Simulation summary

formula  symmetry  method  remark  result
PdCs2S2  #71  DFT (PBEsol)  -  hole mass (harmonic mean over directions) 1.066 m_e; shear modulus (Hill average) 15.24 GPa; Young's modulus (Hill average) 39.85 GPa; Poisson's ratio (Hill average) 0.308; longitudinal speed of sound in a polycrystal 3.251 km/s
Sn2ZrS6  #148  r2SCAN+D3(BJ)  -  hole mass (harmonic mean over directions) 0.731 m_e
HgNa2GeTeSSe2  #1  DFT (PBEsol)  doubtful: the gap is so narrow that the bands may be inverted  hole mass (harmonic mean over directions) 0.760 m_e
K3LiO2  Ibam  DFT (r2SCAN)  doubtful  hole mass (harmonic mean over directions) 4.196 m_e
Ga4P2AsSb  #121  r2SCAN+rVV10  -  hole mass (harmonic mean over directions) 0.160 m_e
Cd5S3Te2  #44  DFT (r2SCAN)  -  hole mass (harmonic mean over directions) 0.459 m_e
Ga2AgNaTe4  #82  DFT (PBEsol)  -  hole mass (harmonic mean over directions) 0.220 m_e; shear modulus (Hill average) 8.09 GPa; Young's modulus (Hill average) 22.60 GPa; highest zone-centre vibration of the computed cell 204.4 cm⁻¹; Poisson's ratio (Hill average) 0.397; longitudinal speed of sound in a polycrystal 3.039 km/s
K3BrCl2F6  #12  GAM  doubtful  hole mass (harmonic mean over directions) 4.671 m_e